Simulation summary

## O vacancy in a TaN(001)/amorphous HfO$_2$/TaN(001) stack, in a-HfO$_2$, 7.2 Å from the outermost atomic plane of the electrode at interface 2, coordinated by 3 Hf, 8.0×10¹³ cm⁻²
DFT (r2SCAN) results
remark: one site in one model
charge state adopted at the electrode's Fermi energy: 0.00 e
Bader electrons gained by the electrode from the defect: 0.00
d$_{min}$(Hf–Hf) across the vacancy: 3.21 Å

## F on O's site in a stack of amorphous HfO$_2$ between Pt(111) electrodes, in a-HfO$_2$, 9.0 Å from the outermost atomic plane of the electrode at interface 1, coordinated by 4 Hf, 9.9×10¹³ cm⁻²
hybrid DFT (HSE06) results
remark: one site in one model; run without spin
charge state adopted at the electrode's Fermi energy: 1 e
Bader electrons gained by the electrode from the defect: 0.46
nearest-neighbour distance of the F atom (F–Hf): 2.22 Å
charge state of the F atom by Bader charge partitioning: -0.83 e

## O vacancy in a TiN(001)/amorphous Ta$_2$O$_5$/TiN(001) stack, in a-Ta$_2$O$_5$, 5.1 Å from the outermost atomic plane of the electrode at interface 1, coordinated by 3 Ta, 8.6×10¹³ cm⁻²
LAK results
remark: one site in one model; the oxide holds a little charge at the Fermi level; another charge is nearly as low
charge state adopted at the electrode's Fermi energy: 1 e

## interstitial H in a stack of amorphous Al2O3 between Mo(110) electrodes with 6.2 more O per nm², 6.8 Å from the electrode's outer plane at interface 1, in the amorphous Al2O3, 8.9×10¹³ per cm²
LAK results
remark: one site in one model
charge state adopted at the electrode's Fermi energy: -1 e
Bader electrons gained by the electrode from the defect: -0.47
charge state of the H atom by Bader charge partitioning: -0.77 e